First-principles data

When Ga₄Pd₃SnSr₂ (P4̄m2) is calculated with r2SCAN, the permittivity at 633 nm (ε1) is -7.2 and the permittivity at 633 nm (ε2) is 15.
When Hf4MnRu3 (P4/mmm) is calculated with r2SCAN, the permittivity at 633 nm (ε1) is 12 and the permittivity at 633 nm (ε2) is 23.
We ran r2SCAN on MgRh2In (P4/mmm) and found that its permittivity at 633 nm (ε1) is -1.6 and its permittivity at 633 nm (ε2) is 18.
We ran r2SCAN on Sr2NiZn4Ga3 (P-4m2) and found that its permittivity at 633 nm (ε1) is -3.9 and its permittivity at 633 nm (ε2) is 16.
When AlRu₂Sc (P4/mmm) is calculated with r2SCAN, the permittivity at 633 nm (ε1) is -2.3 and the permittivity at 633 nm (ε2) is 7.5.
When SrScAu2Ga2 (P-3m1) is calculated with r2SCAN, the permittivity at 633 nm (ε1) is 2.5 and the permittivity at 633 nm (ε2) is 18.
We ran r2SCAN on Ca2RhIr3Sn4 (P-4m2) and found that its permittivity at 633 nm (ε1) is -6.8 and its permittivity at 633 nm (ε2) is 15.
When AgAl₃Au₂CaY₂ (Amm2) is calculated with r2SCAN, the permittivity at 633 nm (ε1) is -3.3 and the permittivity at 633 nm (ε2) is 15.
When PtRuTa₂ (C2/m) is calculated with r2SCAN, the permittivity at 633 nm (ε1) is 1.3 and the permittivity at 633 nm (ε2) is 26.
When Mg₃Pd₂Pt (P3̄m1) is calculated with r2SCAN, the permittivity at 633 nm (ε1) is -11 and the permittivity at 633 nm (ε2) is 11.
We ran r2SCAN on Au₆Ga₂Y (C2/m) and found that its permittivity at 633 nm (ε1) is -13 and its permittivity at 633 nm (ε2) is 19.
When Ag₄Ca₃Cu₂ (C2/m) is calculated with r2SCAN, the permittivity at 633 nm (ε1) is -10 and the permittivity at 633 nm (ε2) is 14.
We ran r2SCAN on GeIrSn₃ (C2/m) and found that its permittivity at 633 nm (ε1) is 4.9 and its permittivity at 633 nm (ε2) is 35.
When In₅Rh₂Sc₄ (P2/m) is calculated with r2SCAN, the permittivity at 633 nm (ε1) is -4.9 and the permittivity at 633 nm (ε2) is 16.
We ran r2SCAN on BC₂V₄ (Cmcm) and found that its permittivity at 633 nm (ε1) is -0.07 and its permittivity at 633 nm (ε2) is 22.
We ran r2SCAN on N₅NaTa₃ (Cmcm) and found that its permittivity at 633 nm (ε1) is 4.5 and its permittivity at 633 nm (ε2) is 3.8.
We ran r2SCAN on Ca2LaAu2 (P4/mbm) and found that its permittivity at 633 nm (ε1) is -5.7 and its permittivity at 633 nm (ε2) is 13.
When AgAu₃Ba₂Ga₄ (P4̄m2) is calculated with r2SCAN, the permittivity at 633 nm (ε1) is -12 and the permittivity at 633 nm (ε2) is 19.
When MgPt₂Rh (Cmmm) is calculated with r2SCAN, the permittivity at 633 nm (ε1) is -16 and the permittivity at 633 nm (ε2) is 17.
When C₄ScTa₅ (C2/m) is calculated with r2SCAN, the permittivity at 633 nm (ε1) is 4.1 and the permittivity at 633 nm (ε2) is 20.
When AgCuSr (P6̄m2) is calculated with r2SCAN, the permittivity at 633 nm (ε1) is -6.7 and the permittivity at 633 nm (ε2) is 12.
We ran r2SCAN on Ga₃In₄MgSr₂ (P4̄m2) and found that its permittivity at 633 nm (ε1) is -3.1 and its permittivity at 633 nm (ε2) is 30.
When Hf2NiPd3Al2 (P3m1) is calculated with r2SCAN, the permittivity at 633 nm (ε1) is 3.6 and the permittivity at 633 nm (ε2) is 9.0.
When BiNNiSr₂ (P4/mmm) is calculated with r2SCAN, the permittivity at 633 nm (ε1) is 4.8 and the permittivity at 633 nm (ε2) is 4.3.
We ran r2SCAN on V3W13 (Amm2) and found that its permittivity at 633 nm (ε1) is -1.2 and its permittivity at 633 nm (ε2) is 24.
When NiSn (P6/mmm) is calculated with r2SCAN, the permittivity at 633 nm (ε1) is -3.4 and the permittivity at 633 nm (ε2) is 13.
When As₂FeSc₆ (P6̄2m) is calculated with r2SCAN, the permittivity at 633 nm (ε1) is 1.7 and the permittivity at 633 nm (ε2) is 14.
When CLa₃Sb (P6₃/mmc) is calculated with r2SCAN+rVV10, the permittivity at 633 nm (ε1) is 7.1 and the permittivity at 633 nm (ε2) is 10.
When Ni2Cu3 (R-3m) is calculated with r2SCAN, the permittivity at 633 nm (ε1) is -11 and the permittivity at 633 nm (ε2) is 17.
We ran r2SCAN on O₅Pu₂S₂Ti₂ (I4/mmm) and found that its permittivity at 633 nm (ε1) is 5.5 and its permittivity at 633 nm (ε2) is 1.8.
When AsBiC₂Nb₄ (P6̄m2) is calculated with r2SCAN, the permittivity at 633 nm (ε1) is -0.19 and the permittivity at 633 nm (ε2) is 22.
We ran r2SCAN on CaCu₁₀In (Pmmm) and found that its permittivity at 633 nm (ε1) is -13 and its permittivity at 633 nm (ε2) is 12.